| Compound | System | Method | Remark | H_rel (298 K, separated reactants as zero) [kJ mol⁻¹] |
|---|---|---|---|---|
| reactant complex of the gas-phase oxidative addition Ru(Me-amd)2(CO) + SiH2Cl2 → Ru(Me-amd)2(SiH2Cl)Cl(CO) | singlet; Me-amd: N,N'-dimethylacetamidinate | ωB97M-V//ωB97X-D3(BJ) | not checked against measurements | -136.9 |